Calculated properties

At the PBE level, TiCu (P6₃/mmc, hexagonal) (remark: without LO-TO splitting) shows a highest optical phonon frequency at Γ of 309 cm⁻¹.